First-principles data

1. wurtzite gallium(III) nitride, complex of a vacant Ga site and a Mn substitutional on Ga, charge -3, spin 2, about Cs symmetry, nucleus: Ga with 4 N at 1.92 to 1.96 Å, 3.24 Å from the atom with the most spin, mean of 2 alike: r2SCAN on HSE06 geometries (remark: may be spin-contaminated) nuclear quadrupole coupling constant (NQCC) of gallium-69 -9.97 MHz, atomic spin population (Voronoi partitioning) 0.008 electrons
2. beta-gallium(III) oxide, complex of a C substitutional on O and a C substitutional on O, charge +1, spin 1/2, on the O site with 3 Ga at a mean 1.91 Å and the O site with 3 Ga at a mean 1.91 Å, about Ci symmetry, nucleus: Ga with 3 O at 1.81 to 1.87 Å and 1 C at 1.97 Å, 1.97 Å from the atom with the most spin, mean of 2 alike: r2SCAN on HSE06 geometries nuclear quadrupole coupling constant (NQCC) of gallium-69 -17.9 MHz, atomic spin population (Voronoi partitioning) 0.086 electrons